Calculated properties

Within r2SCAN, a (110) slab of Cu₃AsS₄ (Pmn2₁, No. 31) (top layer CuS, then CuS and CuS) is found to have a calculated surface gap of 0.16 eV. The (010) surface of Sn2P2Se6 (P21/c) (ending in Se over half a plane of Se and Sn) was studied in r2SCAN+rVV10, where its calculated surface gap equals 1.36 eV.